the aqueous oxidation of the Ge-Ge bond of GeH3-GeH3 (a cluster model of germanium) by peracetic acid with HF, 3 further explicit waters, etchant at 1 mol/L, its parts already together, one-step oxidation
functional: ωB97M-V/C-PCM//B3LYP-D4
remark: this method missed its lab check
G_rel of the reactant complex (RC) at 25 °C, with the infinitely separated reactants set to zero: 35.1 kJ/mol
ΔG_PC relative to isolated reactants (T = 25 °C): -330.7 kJ/mol

amorphous HfO₂ with 6.7 F atoms/nm², surface Hf atom (bonded to 5 O and F, and to C of the adsorbate; 3.3 Å below the adsorbate-free surface's top heavy atom) beside intact adsorbed GaMe3, θ = 0.84 nm⁻²
functional: r²SCAN+rVV10
remark: one small patch, and a learned potential made the glass; the surface is metastable, as it has a lower form
min. Hf-O bond distance: 1.98 angstrom
longest Hf–O bond length: 2.57 angstrom
Hf-F bond distance: 2.11 angstrom
r(Hf_surf–C_ads): 2.73 angstrom

Cl-covered GaN(0001), θ = 0.75 per top Ga atom, recoil ejection of N from the surface, nitrogen at a depth of 2.76 Å from the slab's highest atom, attached through 4 N–Ga bonds, recoiling perpendicularly outward, 0 K, 1.05 nm² cell
functional: PBEsol on r²SCAN geometries
remark: not checked against measurements
energy to remove a neutral N atom to infinity without relaxation: 8.97 eV

layered hexagonal (held flat) AlN with Y on 8.33% of the cation sites, with the dopants filling adjacent basal planes in turn, stress-free, Al44Y4N48 cell
functional: HSE06 on r²SCAN+rVV10 geometries
remark: this method missed its lab check
calculated E_g (counting any defect levels): 3.83 eV

aqueous [WO2(C2HO4)(C2O4)(OH)]²⁻, distorted octahedral, singlet, ligand bound by 3 carboxyl O, protonated at carboxyl O; ligand, in any protonation state: oxalate
functional: B3LYP-D4/C-PCM with no outer waters
internuclear distance between the most positively charged H and the O bonded to it: 0.982 angstrom
zero-point energy: 220.7 kJ/mol
number of atoms directly bonded to the tungsten atom: 6

bare cubic TaN(100), distorted, surface Ta atom (bonded to H and 5 N; 0.5 Å below the adsorbate-free surface's top heavy atom) beside reacted HI (split into I (on Ta) and H (on Ta)), coverage 0.65 per nm²
functional: RPBE ΔSCF on r²SCAN+rVV10 geometries
remark: its lab check passed, but had no case like this; the thin slab distorts; the surface is metastable, as it has a lower form; the slab is probably too thin, so it may be 0.4 eV off; other products may be lower
Ta 4f7/2 chemical shift referenced to the substrate's own Ta 4f7/2 line: -0.26 eV

theta-Al₂O₃, Mg_Al-Hf_Al, charge -1, spin 1/2, on the Al site with 6 O at a mean 1.93 Å and the Al site with 6 O at a mean 1.93 Å, about C1 symmetry, nucleus: Al with 6 O at 1.82 to 1.94 Å, 3.04 Å from the atom with the most spin
functional: r²SCAN on HSE06 geometries
remark: the isotropic part lacks core polarization
²⁷Al isotropic hyperfine coupling constant: 70.2 MHz
b(²⁷Al) = (A_∥ − A_iso)/2: 1.71 MHz

water-induced Ge–Ge bond scission in the GeH₂(GeH₃)-GeH₃ cluster model of germanium in aqueous solution, direct pathway with no adduct intermediate, in pure water, 2 extra water molecules treated explicitly
functional: LC-ωPBE-D3(BJ)/SMD//B3LYP-D4
remark: this method missed its lab check; the change with temperature is unreliable; ωB97M-V's barriers for Ge and SiGe are far above those from measured etch rates
log10 of the Eyring rate constant per bond (s⁻¹) in pure water at 80 °C: -16.8
log10 of the Eyring rate constant per bond (s⁻¹) in pure water at 160 °C: -12.7